DFT results

zinc metagermanate ilmenite; HSE06; formation energy from the elements: -1.6 eV atom⁻¹
Li2GaScO4 (I-4); HSE06; formation energy from the elements: -2.5 eV atom⁻¹
Zr3AgZn2 (P4/mmm); MACE-MPA-0 (machine-learned potential); formation energy from the elements: -0.2 eV atom⁻¹
ZnPd3Cu4 (Im-3m); r²SCAN; formation energy from the elements: -0.2 eV atom⁻¹
RbScGeCl6 (P312); LDA; formation energy from the elements: -1.9 eV atom⁻¹
AlSb (F-43m); r²SCAN; formation energy from the elements: -0.3 eV atom⁻¹; vs lab value: formation enthalpy -50.2 kJ/mol (cubic, 298 K)
Zr8Pd (I4/mmm); HSE06; formation energy from the elements: 0.0 eV atom⁻¹
Ta3Pd (Cmmm); HSE06 (remark: doubtful: it includes the strain energy of another functional's geometry); formation energy from the elements: -0.2 eV atom⁻¹
BaAgZnAl2 (Imm2); PBEsol; formation energy from the elements: -0.2 eV atom⁻¹
V6In2N (Fm-3m); r²SCAN; formation energy from the elements: -0.3 eV atom⁻¹
Zr2TiCu (P4/mmm); r2SCAN+rVV10 (remark: doubtful: it includes the strain energy of another functional's geometry); formation energy from the elements: -0.1 eV atom⁻¹
Bi2TlO4F (C2/m); RPA@r2SCAN; formation energy from the elements: -1.3 eV atom⁻¹
LaPdIn2 (Cmcm); r²SCAN; formation energy from the elements: -0.8 eV atom⁻¹
Si7Ge5P16 (P1); PET-MAD-S 1.6 (machine-learned potential); formation energy from the elements: 0.0 eV atom⁻¹
Mo2InC (R3m); r2SCAN+SOC; formation energy from the elements: 0.0 eV atom⁻¹
CaAl3Ge (Cm); mBEEF (remark: doubtful: it includes the strain energy of another functional's geometry); formation energy from the elements: -0.3 eV atom⁻¹
InAl2As3 (Pmn2_1); PET-OMAD-S (machine-learned potential); formation energy from the elements: -0.3 eV atom⁻¹
Na2CdPbO4 (I-42m); SevenNet-0 (machine-learned potential); formation energy from the elements: -1.2 eV atom⁻¹
KLi2Bi (Pmmn); PET-OMat-S (machine-learned potential); formation energy from the elements: -0.5 eV atom⁻¹
Cd5SSe4 (I4/mmm); LDA (remark: doubtful: it includes the strain energy of another functional's geometry); formation energy from the elements: -0.5 eV atom⁻¹
VGa (Cmcm); vdW-DF3-opt2; formation energy from the elements: -0.1 eV atom⁻¹
Sn4S3Se (C2/m); PET-OMat-S (machine-learned potential); formation energy from the elements: -0.4 eV atom⁻¹
MgCdZn5Se7 (R3m); MACE-MPA-0 (machine-learned potential); formation energy from the elements: -0.8 eV atom⁻¹
Pt7Ag (Fm-3m); r²SCAN; formation energy from the elements: 0.0 eV atom⁻¹